A C atom (bonded to 3 H and Pt) of intact adsorbed Pt(MeCp)Me3 on adsorbate-free Mo (110) facet (θ = 0.89 nm⁻²) was studied in r2SCAN ΔSCF on r2SCAN+rVV10 geometries (remark: not checked against measurements; partly dissociated, with a bond stretched by over 18%), where its ΔBE(C 1s) vs. C bonded to 3 H and Pt in MeCpPtMe3(g), after adding the work function Φ of the adsorbate-free surface equals -1.30 eV, its initial-state part of the C 1s shift (relative to C bonded to 3 H and Pt in gaseous Pt(MeCp)Me3, after adding the adsorbate-free surface's work function) equals 0.81 eV and its final-state (screening) part of the C 1s shift (relative to C bonded to 3 H and Pt in gaseous Pt(MeCp)Me3, after adding the adsorbate-free surface's work function) equals -2.11 eV.

Within DFT-r2SCAN, one impact of a neutral 25 eV Ar atom on Si(100)-2×1 fully covered by F-Si-Si-F dimers (incident along the normal, aimed at a point 0.1 Å from the highest atom, which is F, on a line that passes 0.11 Å from F 1.5 Å above the top and 0.60 Å from Si at the top, slab at 0 K, at the moment of the greatest force on the projectile) (remark: not checked against measurements; one trajectory, not a mean) is found to have a PE vs. resting slab + distant projectile of 11.56 eV.

Within DFT (LDA), In/Lu co-substituted wurtzite AlN with cation-site fractions of 4.17% In and 4.17% Lu (no applied stress, one SQS realization with cell contents Al44In2Lu2N48, uniformly poled (one domain)) (remark: not checked against measurements) is found to have an elastic stiffness C11 of 367 GPa, an elastic stiffness C12 of 143 GPa, an elastic stiffness C13 of 117 GPa, an elastic stiffness C33 of 340 GPa and an elastic stiffness C44 of 107 GPa.

regular O atom near the a-SiO2/a-InGaZnO4 interface (6.3 Å into the amorphous InGaZnO4 from interface 2, total charge +1, reaction: O-H → H on another O, sought towards the channel's middle) was studied in DFT-r2SCAN (remark: one path at one site in one model; the end is hardly a minimum; only H's modes are counted; not checked against measurements), where its zero-point vibrational energy (ZPVE) correction to the forward barrier height, with H equals -0.143 eV, its ZPE correction to the forward barrier (D) equals -0.101 eV, its zero-point energy correction to the reverse barrier for hydrogen equals -0.111 eV, its zero-point shift of the backward barrier, ²H equals -0.078 eV, its zero-point vibrational energy (ZPVE) correction to the energy of reaction, with H equals -0.032 eV and its ΔZPE of reaction for D equals -0.023 eV.

Within HSE06 (partly with r2SCAN force constants) + T-matrix and Boltzmann transport, O_i in cubic boron nitride (defect charge -2, concentration 1e20 cm⁻³, carrier-phonon scattering not included) (remark: the same calculation in r2SCAN missed its lab check on dopants that give free carriers; the defect's scattering is probably a little low) is found to have an avg. phonon-defect scattering rate (ΔIFC only, f = 3 THz) of 0.85 ns⁻¹, an avg. phonon-defect scattering rate (ΔIFC only, f = 4 THz) of 2.8 ns⁻¹, an avg. phonon-defect scattering rate (ΔIFC only, f = 6 THz) of 16 ns⁻¹, an avg. phonon-defect scattering rate (ΔIFC only, f = 8 THz) of 56 ns⁻¹, an avg. phonon-defect scattering rate (ΔIFC only, f = 12 THz) of 300 ns⁻¹ and an avg. phonon-defect scattering rate (ΔIFC only, f = 16 THz) of 250 ns⁻¹.

Within DFT-r2SCAN, a Zn atom (bonded to 4 O; 3.38 Å from the defect) at an O vacancy holding one H (charge +1; as H on metal; the missing O was bonded to 1 In, 1 Ga and 2 Zn; nearest metals Ga at 1.9 Å, Zn at 2.0 Å, In at 2.1 Å, Zn at 2.6 Å and Ga at 3.5 Å) in amorphous InGaZnO4 quenched at 270 K/ps (remark: such values missed their lab check; a learned potential made the glass) is found to have a C_Q (e²qQ/h) of ⁶⁷Zn of 37.3 MHz and an electric field gradient asymmetry parameter of 0.84.

Mg/Sn co-substituted wurtzite AlN with cation-site fractions of 25% Mg and 25% Sn (zero stress, one Al24Mg12Sn12N48 special quasirandom structure (SQS)) was studied in DFT-PBEsol (remark: the same calculation in r2SCAN+rVV10 missed its lab check), where its ε∞,⊥ equals 5.56 and its electronic contribution-only relative permittivity ε∞,33, 3 ∥ c equals 5.88.

Within DFT-r2SCAN, interstitial H in a non-crystalline In-Ga-Zn mixed oxide (In:Ga:Zn = 2:1:1 by moles of metal) (charge state +1, H forms a hydroxyl on an O with two Ga neighbours (1.88, 1.92 Å), nearest other O 2.0 Å from H) (remark: a learned potential made the glass; this method's wavenumbers just missed their lab check) is found to have an O-H stretching vibration wavenumber without anharmonic correction of 3425 cm^-1, a length of the O–H bond of 0.981 angstrom and a Bader charge of H of 0.63 e.

Within DFT-r2SCAN, interfacial C in the Cu(111)/TaN(111) coincidence cell (rocksalt TaN terminated by Ta) (1 solute per 0.72 nm², 13:9 surface unit cell match, twist angle 13.9°, TaN strain -2.3% and -2.3%) (remark: this method missed its lab check; an idealized interface, with no sites tried inside the TaN; the partner has distorted; the conductor would break within itself first) is found to have a Rice-Wang change in work of separation per solute atom, solute on the TaN fracture surface (negative if embrittling) of -1.38 eV and an areal change in work of separation caused by the solute (negative if embrittling), solute on the TaN fracture surface of -0.31 J/m².

Within harmonic transition-state theory on optB88-vdW//rev-vdW-DF2, *WBr4 → *WBr3 + *Br on t-WSi2(112) (tetragonal phase, Si-terminated) (remark: the same calculation in rev-vdW-DF2 missed its lab check on barriers; the surface itself rearranges; the saddle has no imaginary mode on a rigid slab; the saddle is mainly another motion than the bond's breaking; further bonds break past the saddle) is found to have a 200 °C forward rate constant, log10(k/s⁻¹) of 11.9, a 300 °C forward rate constant, log10(k/s⁻¹) of 12.0 and a 400 °C forward rate constant, log10(k/s⁻¹) of 12.1.

Within RPBE + transition-state theory with a kT/h prefactor, a near-interface dangling-bond defect on a Si atom bonded to three C atoms, in SiO2 on the polar (0001)/(000-1) surfaces of 4H-SiC (0.8 Å into the 4H-SiC from interface 1, the Si face, (0001), of 4H-SiC against SiO2, total charge 0, reaction: Si-Cl + H2O → Si-OH + HCl) (remark: one path at one site in one model; an end point may not be fully relaxed; the path dips below its end; not checked against measurements) is found to have a log10 of the ZPE-corrected reverse rate constant in s⁻¹ at 125 °C of -10.0 and a log10 of the ZPE-corrected reverse rate constant in s⁻¹ at 400 °C of -0.4.

Within rev-vdW-DF2, SF6 on O-precovered Ru(0001) (quarter monolayer, hcp hollows, 2×2 periodicity) (adsorbed without dissociation, 0.99/nm²) (remark: not checked against measurements; at best metastable, as a reacted form is lower in r2SCAN+rVV10) is found to have an energy of adsorption, negative when adsorption is favorable of -0.25 eV.